Simulation summary

Within DFT-r2SCAN, an H atom (neighbours Zn at 1.67 Å (which has 3 O), Zn at 1.70 Å (3 O); nearest O at 2.47 and 2.49 Å) at an O vacancy holding one H (charge 0; as H on metal; the missing O was bonded to 2 Ga and 2 Zn; nearest metals Zn at 1.7 Å, Zn at 2.0 Å, Ga at 2.2 Å, Ga at 2.4 Å and Zn at 3.4 Å) in amorphous InGaZnO4 (remark: a learned potential made the glass; this form is never the stable one in HSE06) is found to have a site-projected s spin magnetisation (PAW sphere) of 0.003 electrons.